DFT results

amorphous In-Ga-O with In:Ga = 1:1, O atom (bonded to 3 In and 1 Ga; 3.41 Å from the defect) at an O vacancy (charge 0; the missing O was bonded to 3 In and 1 Ga; nearest metals Ga at 1.7 Å, In at 2.0 Å, In at 2.5 Å, In at 2.7 Å and In at 3.2 Å); r²SCAN (remark: such values missed their lab check; a learned potential made the glass; it may ionize in a larger cell); NQCC C_Q for ¹⁷O: 2.04 MHz; asymmetry parameter of the nuclear quadrupole interaction: 0.89
ScAl in Pm-3m, Cl migration by the interstitial mechanism; r²SCAN+rVV10 + harmonic transition-state theory on rescaled r²SCAN geometries and vibrations (remark: not checked against measurements; most of the impurity would be trapped at vacancies, so a measured diffusivity would be lower); log10 of the diffusion coefficient in m²/s at 100 °C: -25.7; log10 of the diffusion coefficient in m²/s at 400 °C: -17.0; log10 of the diffusion coefficient in m²/s at 800 °C: -13.0; activation energy for diffusion from the Arrhenius slope at 400 °C: 1.45 eV; log₁₀ of the diffusivity prefactor in m²/s at 400 °C: -6.2
rearranged amorphous Si3N4 with F and NH, recoil ejection of SiF from the surface, COM kick to SiF along the outward normal, E_recoil = 16.52 eV, 3 Si-N bonds to slab, group's Si at depth 1.49 Å from topmost atom, A_cell = 1.16 nm², T = 0 K, one run; r²SCAN molecular dynamics (remark: a learned potential made the glass); sphere-integrated magnetic moment on the SiF fragment after 81.41 fs: 0.15 μB; sphere-integrated magnetic moment on the SiF fragment after 103.91 fs: 0.18 μB
C(0001) (graphite), one impact of a neutral 48 eV Ar atom, incident along the normal, aimed at a point 0.1 Å from the middle of the widest gap between the top atoms, on a line that passes 1.32 Å from C at the top and 1.36 Å from C at the top, slab at 0 K; r²SCAN molecular dynamics (remark: one trajectory, not a mean); kinetic energy of the remaining atoms at the end of the simulation (261 fs): 17.48 eV; ΔPE at the last time step (261 fs): 9.46 eV; energy extracted by the damping forces emulating the rest of the solid over the whole 261 fs run: 13.68 eV
O_i in amorphous InGaZnO4 generated with a cooling rate of 270 K/ps, at a site where it rests at charge 0 as a peroxide ion, with O bonded to Zn at 2.00 Å, In at 2.07 Å, Ga at 2.30 Å, and O bonded to Ga at 1.95 Å, In at 2.31 Å, In at 2.56 Å; HISS (remark: a learned potential made the glass; not checked against measurements, and a related check on crystals missed; a single hole may be bound too weakly; one site in one model; includes a lasting rearrangement of the glass); effective U parameter (correlation energy): -0.52 eV
O vacancy near the interface of SiO2 on the (0001) and (000-1) faces of 4H-SiC, 5.2 Å into the amorphous SiO2 from interface 1, the Si face, (0001), of 4H-SiC against SiO2, total charge 0, reaction: Si-Si + H2 → Si-H + H-Si; r²SCAN+rVV10 (remark: one path at one site in one model; not checked against measurements); E_a (forward): 2.01 eV; barrier height for the reverse reaction: 3.25 eV; ΔE = E_final − E_initial: -1.24 eV
peroxo species hosting self-trapped holes (charge state +2) in amorphous In-Ga-Zn-O (cation composition 2:1:2), on atoms within a few Å of an O site at the top of the valence band, originally bonded to Zn at 1.97 Å, Zn at 2.01 Å, In at 2.12 Å, In at 2.15 Å; r²SCAN (remark: a learned potential made the glass; not checked against measurements, and a related check on crystals missed; one site in one model; the holes would rather be in the valence band); (2+/0) thermodynamic transition level below the conduction band edge: 1.68 eV; (2+/0) thermodynamic transition level above the valence band edge: -0.47 eV
In-Ga-Zn oxide (amorphous, 1:4:1 metal atomic ratio), O atom (bonded to 2 Ga and 1 Zn; 3.27 Å from the defect) at interstitial H (charge -1; as a hydroxyl; nearest metals Ga at 2.4 Å, Ga at 2.4 Å, Ga at 2.5 Å, In at 2.7 Å and In at 2.9 Å); r²SCAN (remark: not checked against measurements; a learned potential made the glass; metals trap two of the electrons, and in HSE06 such forms are almost never as stable as charge +1; includes a lasting rearrangement of the glass; without the cell's charged background, about 0.2 eV higher per unit of positive charge; with the core hole its sign may differ); initial-state chemical shift of the O 1s binding energy from its mean in the defect-free film: -0.13 eV; initial-state contribution to the O 1s binding energy shift, referenced to the same atom with no defect present: -0.08 eV
gas-phase reaction MoOCl4 + SiF(OH)(OSiH3)2 → Mo(OSiF(OSiH3)2)(OH)Cl4, second reactant: a molecular model of a silanol beside a fluoride; surface modeled: silica; transition-state theory with Eckart tunneling on PBE0-D3(BJ)//ωB97X-D3(BJ) (ωB97X-V for some structures) (remark: not checked against measurements); log10 k at 100 °C (high-pressure limit, k in cm³ molecule⁻¹ s⁻¹): -28.4; log10 k at 200 °C (high-pressure limit, k in cm³ molecule⁻¹ s⁻¹): -26.0; log10 k at 300 °C (high-pressure limit, k in cm³ molecule⁻¹ s⁻¹): -24.4; log10 k at 400 °C (high-pressure limit, k in cm³ molecule⁻¹ s⁻¹): -23.3
Si-terminated fluorite CoSi2(111) under a thin melt-quenched Ru layer, 30 at./nm² overlayer, 2-sample average, terminating plane 0.77 Å above the next (Co) plane as cut, in-plane cell area 147 Å²; r²SCAN + Boltzmann transport (remark: this method missed its lab check on pure metals; a learned potential made the layer; so thin a layer can crystallize, which makes the result depend on the cell); 1 - p (0 for a specular surface): 0.699; thickness-normalised excess resistivity Δρ·d for one surface of a thick film: 13.19 μΩ cm nm
InH2 + NH2 dissociation channel of the isolated InH2(NH2) molecule; B2GP-PLYP-D3(BJ)//ωB97X-D3(BJ) (remark: not checked against measurements); bond dissociation energy D_0: 3.28 eV
Ta(110) slab with a single Mn-for-Ta substitution at 4.6 Å depth; r²SCAN+rVV10 on rescaled rev-vdW-DF2 geometries (remark: the same calculation in rev-vdW-DF2 missed its lab check on pure metals; a lower magnetic state may have been missed); substitutional formation energy referenced to a free Mn atom and solid Ta: -3.11 eV
gaseous Mg(CF3), name: (trifluoromethyl)magnesium; ωB97M-V//ωB97X-D3(BJ) (remark: not checked against measurements); AEA: 1.61 eV
formation of MoO2(SiH2Br)Br from MoO2Br2 and SiH2 via gas-phase insertion; r²SCAN-D4//ωB97X-D3(BJ) (remark: the same calculation in ωB97M-V missed its lab check on activation energies); singlet TS enthalpy at 298 K with respect to the isolated reactants (step 2 of 2): -177.8 kJ mol⁻¹
Al at the coincidence interface of Cu(111) with bcc Ta(110), one solute atom per 0.78 nm², matched at 14:10 surface cells, rotated by 10.2°, Ta strained by 3.1% and -2.7%; RPBE (remark: not checked against measurements; an idealized interface, with no sites tried inside the Ta); solute segregation energy to the lowest-energy site from a substitutional site in bulk Cu (negative if bound): -0.08 eV
(110) face of silicon in which every outermost atom carries one hydrogen atom, reaction Si-H* + B2H6 → Si-B2H5* + H2, 1.25 nm² surface unit cell; optB88-vdW//r²SCAN+rVV10 (remark: not checked against measurements); ΔE_r for non-interacting reactants going to non-interacting products: 0.05 eV